Relaxed structures from a DFT study of an O vacancy near the interface of GeO2 on Ge(001)

They can include metastable forms and reference structures, such as a clean host or a free molecule. Learned potentials proposed many of the starting structures, and made any amorphous part.

A reaction's end (Ge124H8O63), relaxed in HSE06:
195
Lattice="11.3532 0 0 0 11.3532 0 0.4811 -0.3806 28.5721" pbc="T T T"
O 4.999 4.865 0.14
H 4.348 9.315 0.081
O 5.798 0.551 0.568
O 8.591 8.248 0.814
O 3.167 2.827 0.857
H 11.174 5.412 1.003
Ge 7.203 1.357 1.311
Ge 2.034 7.44 1.277
Ge 9.77 9.49 1.329
Ge 1.98 1.654 1.479
Ge 4.282 4.035 1.528
Ge 10.199 4.358 1.53
Ge 3.867 9.176 1.509
Ge 7.459 7.126 1.653
Ge 0.206 8.399 2.661
Ge 3.063 11.18 2.736
Ge 8.606 11.195 2.666
Ge 0.187 2.753 2.777
Ge 5.922 2.781 2.833
Ge 2.946 5.641 2.755
Ge 5.746 8.356 2.872
Ge 8.752 5.598 3.017
Ge 10.086 1.256 4.104
Ge 4.51 1.25 4.177
Ge 1.567 4.197 4.209
Ge 1.54 9.865 4.164
Ge 7.202 9.855 4.189
Ge 7.284 4.155 4.311
Ge 4.413 6.9 4.286
Ge 10.233 7.039 4.267
Ge 3.043 2.719 5.544
Ge 8.73 2.683 5.612
Ge 2.983 8.413 5.594
Ge 8.701 8.448 5.577
Ge 0.132 11.243 5.602
Ge 5.84 5.528 5.711
Ge 0.217 5.58 5.697
Ge 5.874 11.249 5.68
Ge 1.599 1.316 6.977
Ge 10.131 4.123 7.045
Ge 7.306 7.002 7.014
Ge 4.427 9.805 7.035
Ge 7.317 1.298 7.073
Ge 4.429 4.086 7.074
Ge 1.635 6.991 7.087
Ge 10.096 9.828 7.056
Ge 3.006 -0.106 8.415
Ge 0.215 2.713 8.449
Ge 8.708 5.569 8.43
Ge 5.875 8.388 8.443
Ge 5.881 2.698 8.479
Ge 3.045 5.546 8.487
Ge 0.178 8.398 8.463
Ge 8.71 11.235 8.503
Ge 4.434 1.276 9.865
Ge 10.164 1.296 9.89
Ge 1.626 4.114 9.896
Ge 7.3 4.162 9.855
Ge 4.486 6.964 9.89
Ge 10.126 6.96 9.884
Ge 1.621 9.816 9.855
Ge 7.281 9.791 9.892
Ge 8.745 2.764 11.249
Ge 0.226 -0.148 11.299
Ge 3.06 2.7 11.321
Ge 0.214 5.546 11.293
Ge 5.885 5.531 11.313
Ge 3.065 8.416 11.273
Ge 8.71 8.374 11.314
Ge 5.814 11.183 11.276
Ge 7.256 1.325 12.546
Ge 1.673 1.226 12.728
Ge 10.17 4.132 12.726
Ge 1.674 6.971 12.671
Ge 7.275 6.959 12.734
Ge 10.169 9.783 12.719
Ge 4.471 4.128 12.764
Ge 4.434 9.796 12.792
Ge 8.663 -0.055 13.926
Ge 5.889 2.617 14.1
Ge 0.275 2.667 14.086
Ge 8.732 5.562 14.117
Ge 0.289 8.342 14.136
Ge 3.086 5.619 14.161
Ge 5.847 8.352 14.19
Ge 3.027 -0.159 14.283
Ge 10.131 1.23 15.386
Ge 7.347 4.036 15.442
Ge 7.322 9.885 15.38
Ge 1.67 4.125 15.488
Ge 10.199 6.931 15.54
Ge 4.547 1.219 15.669
Ge 4.424 7.017 15.749
Ge 1.624 9.717 15.744
Ge 9.227 8.941 16.533
Ge 10.962 10.735 16.706
Ge 9.017 2.861 16.797
Ge 5.837 5.309 16.816
Ge 3.385 3.041 16.894
Ge 11.381 5.254 16.876
Ge 6.009 11.116 17.015
O 10.188 4.042 17.346
Ge 3.057 8.438 17.36
O 4.567 4.226 17.474
H 6.923 0.684 17.82
O 7.015 5.716 18.107
H 0.655 5.67 18.183
O 8.569 8.834 18.177
O 8.492 2.141 18.336
O 10.859 0.09 18.351
O 2.649 2.456 18.44
O 5.815 7.988 18.446
Ge 4.901 9.547 18.528
O 2.202 7.401 18.599
H 3.2 0.885 18.811
O 3.655 0.133 19.244
O 10.796 7.439 19.326
Ge 6.692 6.859 19.4
O 6.483 3.526 19.585
Ge 9.329 8.347 19.652
O 1.178 9.694 19.655
Ge 8.13 2.948 19.824
Ge 1.059 7.962 19.797
Ge 11.15 10.735 19.907
H 5.001 9.723 20.033
Ge 2.503 3.13 20.064
O 0.923 3.816 20.224
O 9.405 4.068 20.24
O 3.71 4.348 20.331
O 8.076 7.38 20.353
O 9.824 9.769 20.543
Ge 5.413 4.383 20.684
O 5.778 6.078 20.687
Ge 3.813 0.457 20.97
O 11.609 0.644 20.975
O 2.769 1.832 21.201
O 7.982 1.881 21.201
Ge 10.842 3.94 21.222
O 5.471 0.819 21.342
O 1.285 7.572 21.482
O 3.431 10.371 21.864
Ge 6.5 1.989 22.124
O 10.887 5.438 22.062
O 5.807 3.598 22.197
O 10.71 2.74 22.465
O 5.604 8.497 22.517
Ge 11.286 1.109 22.623
Ge 0.412 6.743 22.761
Ge 4.352 9.587 23.131
O 10.108 0.02 23.246
O 7.667 6.514 23.63
O 10.427 7.572 23.572
O 1.316 1.047 23.683
O 3.415 2.935 23.732
Ge 6.078 7.266 23.703
O 6.878 1.608 23.763
O 4.641 6.233 23.89
O 1.677 6.29 23.878
O 3.171 8.684 24.04
O 4.995 10.869 24.12
H 3.979 3.549 24.209
Ge 3.157 6.999 24.506
Ge 6.521 0.153 24.637
Ge 2.077 2.297 24.635
Ge 9.197 6.762 24.551
O 7.902 10.445 24.555
Ge 9.506 -0.225 24.87
O 0.907 3.562 24.864
O 9.986 5.287 25.076
O 6.004 8.277 25.135
O 10.4 9.836 25.607
H 9.477 1.043 25.697
Ge 11.185 4.362 25.959
O 8.687 7.654 25.974
O 2.736 1.594 26.089
O 3.065 6.773 26.237
O 6.383 0.679 26.293
O 1.636 10.29 26.447
Ge 7.052 8.022 26.491
O 10.348 3.063 26.789
O 0.468 7.802 26.913
Ge 11.498 9.506 26.893
Ge 2.627 0.194 27.103
O 0.826 5.172 27.156
O 6.385 6.608 27.25
Ge 1.729 6.674 27.394
O 6.859 9.455 27.466
O 4.165 10.792 27.452
Ge 5.904 10.938 27.551
O 8.099 4.356 27.69
Ge 9.345 3.236 28.224
Ge 6.935 5.439 28.434
O 10.819 9.942 28.444
O 8.609 1.664 28.538
O 1.784 0.643 28.559
